First-principles data

silanol-terminated SiO2(101) in the α-cristobalite structure, αOH = 4.9 OH/nm² (single silanols only), reaction O-AlMe(OiPr)* + H → O-Al(OiPr)* + CH4 (ligand's removal by a hydrogen atom; following O-H* + AlMe2(OiPr) → O-AlMe(OiPr)* + CH4; the grafted Al is bonded to one O and one OH of the surface), 1.63 nm² surface cell by r2SCAN+rVV10 (remark: not checked against measurements) → adsorption energy before reaction (negative if bound) -0.05 eV, overall reaction energy, from separated reactants to separated products -0.89 eV, reaction energy to the adsorbed product state, referenced to the separated reactants, before desorption -1.12 eV, ΔE_des of the gaseous product 0.23 eV